Calculated properties

Compound, Symmetry, System, Theory, Remark, Result
amorphous In2O3, -, "O atom (of a hydroxyl; neighbours In at 2.18 Å (which has 6 O), In at 2.18 Å (5 O), In at 2.57 Å (6 O); H at 0.970 Å; 0.97 Å from the defect) at interstitial H (charge +1; as a hydroxyl; nearest metals In at 2.6 Å, In at 2.6 Å, In at 2.8 Å, In at 2.8 Å and In at 3.5 Å)", r2SCAN with half a core hole, such values missed their lab check; a learned potential made the glass, O K-edge absorption onset shift relative to the same atom without the defect 2.61 eV; O K-edge absorption centroid shift relative to the same atom without the defect 1.23 eV
gas-phase reaction HN(CH3)2 + Si(O)(OSiH3)3 → CH3NHCH2 + Si(OH)(OSiH3)3, -, "second reactant: a molecular model of a non-bridging oxygen, which is an Si-O radical; surface modeled: silica", r2SCAN-D4//ωB97X-D3(BJ), not checked against measurements, reaction enthalpy ΔHr (298 K) -124.8 kJ mol⁻¹
"hydroxylated monoclinic HfO2(-111), with 2.3 terminal OH and 2.3 bridging OH per nm²", -, "Zr atom (in Cl3Zr; bonded to 3 Cl, and to 3 O of the surface) of reacted ZrCl4 (split into Cl3Zr (on Hf and O) and Cl (on Hf)), coverage 0.76 per nm²", r2SCAN ΔSCF on r2SCAN+rVV10 geometries, "its lab check passed, but had no case like this; its calibration, in a metal, may not carry over; other products may be lower; less sure for a transition metal in a compound", "EB(Zr 3d5/2) (adsorbate-free surface E_vac = 0, calibrated to one experimental line) 187.19 eV"
wurtzite AlN, P6_3mc, "interstitial C atom, total spin moment of 1 μB in the -1 charge state and 0 μB in the -2 charge state, with a metastable structure in the -1 charge state", HSE06, -, mass-weighted displacement ΔQ between charge states -1 and -2 1.23 amu^½ Å; largest atomic displacement between the -1 and -2 charge states 0.12 Å
"ZrO2:(Y,F) in the polar Pca2₁ phase, 12.5% cation-site Y and 6.25% anion-site F", -, "zero stress, one Zr28Y4O60F4 special quasirandom structure (SQS)", r2SCAN+rVV10, -, effective coordination number of Y 6.9; mean interatomic distance from Y to its bonded neighbors 2.270 Å; effective coordination number of Zr 6.7; mean interatomic distance from Zr to its bonded neighbors 2.146 Å; effective coordination number of O 3.4; mean interatomic distance from O to its bonded neighbors 2.152 Å
β-Si3N4, -, "N self-interstitial, total spin moment of 1 μB in the -2 charge state and 0 μB in the -3 charge state, with a metastable structure in the -3 charge state", DD-r2SCAN, one charge is never the lowest (negative U), mass-weighted displacement ΔQ between charge states -2 and -3 1.46 amu^½ Å; largest atomic displacement between the -2 and -3 charge states 0.17 Å
isolated neutral Si–Mo diatomic system, -, "lowest state found, referenced to the free atoms", scalar-relativistic PBE0, not checked against measurements, interaction energy ΔE_int at 1.1 Å 66.68 eV; interaction energy ΔE_int at 1.2 Å 42.33 eV; interaction energy ΔE_int at 1.3 Å 26.69 eV; interaction energy ΔE_int at 1.4 Å 16.29 eV; interaction energy ΔE_int at 1.5 Å 9.555 eV; interaction energy ΔE_int at 1.6 Å 5.137 eV
a free-standing (0001) film of 4 cation layers cut from wurtzite (P63mc) GaN, -, "bare, faces named by its polarization as cut", r2SCAN+rVV10, "not checked against measurements; the film left that phase as it relaxed, and what it became depends on the search; the k-mesh can miss a band edge", IE (positive polar face) 5.55 eV; ionisation energy I of the surface with negative bound charge 5.54 eV; depth of the conduction band minimum below the vacuum level of the positive polar face 2.79 eV; electron affinity E_vac − EC on the side with negative bound polarization charge 2.78 eV; calculated energy gap (counting any surface states) 2.76 eV
low-density a-InGaZnO4 model with ρ = 5.53 g·cm⁻³, -, "O atom (bonded to 1 Ga and 3 Zn at 1.93 to 2.01 Å), quenched, defect-free, sample ID 5", LAK on r2SCAN geometries, such values missed their lab check; a learned potential made the glass, oxygen-17 quadrupolar coupling C_Q 2.06 MHz
reaction MoOCl3* + H* → MoOCl2* + HCl* on the Mo(110) surface, -, -, optB88-vdW//rev-vdW-DF2, this method puts whole depositions too far uphill, reaction energy for separately adsorbed reactants and products 2.07 eV
tetragonal Mg2Ir5AlB2, P4/mbm, at the r2SCAN equilibrium geometry, HSE06, -, Fermi velocity averaged over the Fermi surface 8.05 ×10⁵ m/s
substitution step from [WO(O2)2(H2O)2] + H2O2 to [WO(HO2)(H2O2)(O2)(OH)] + H2O in water, -, "ligand, in any protonation state: peroxide", r2SCAN-D4/SMD//B3LYP-D4 with 12 explicit outer waters, "not checked against measurements, and ωB97M-V/SMD's mean absolute error on binding constants is 1.8 log units", decimal logarithm of the equilibrium constant K at 25 °C -4.4
ferroelectric LiNbO3, -, "interstitial H atom, optimal growth conditions for doping, H at -0.71 eV on a chemical-potential scale where the pure element is 0", r2SCAN with HSE06 band edges + a polaron self-interaction correction, a lower state may be missing; not checked against measurements, defect formation energy of the 0 charge state for EF at the valence band edge 1.69 eV
interstitial H near the interface of Al2O3 on As-terminated In0.5Ga0.5As(001), -, "0.3 Å into the amorphous Al2O3 from interface 2, the lower As-terminated (001) face of In0.5Ga0.5As against Al2O3, bonded to 1 O at charge +1, bonded to 2 Al at charge -1", HSE06, one site in one model; its depth differs with its charge, "spin-only total magnetic moment of the supercell, charge state -1 0.00 μ_B; minimum bond length at the H atom (H–Al bond), charge state -1 1.705 Å; Q(H) from IAO analysis, charge state -1 -0.26 e"
adsorbed MoI2 on Si-terminated tetragonal MoSi2(112), -, -, rev-vdW-DF2, -, net Bader charge of the adsorbate -0.51 e; ΔΦ_ads at an area of 1.24 nm² per adsorbate 0.16 eV; wavenumber of the stiffest harmonic adsorbate mode 242 cm⁻¹
"hydroxylated α-Al2O3(0001), with 15.3 bridging OH per nm²", -, "Ga atom (bonded to Cl, and to O of the surface) of intact adsorbed GaCl, coverage 0.73 per nm²", HSE06 ΔSCF on r2SCAN+rVV10 geometries, "its lab check passed, but had no case like this; partly dissociated, with a bond stretched by over 18%; its calibration, in a metal, may not carry over", "EB(Ga 2p3/2) (adsorbate-free surface E_vac = 0, calibrated to one experimental line) 1121.73 eV"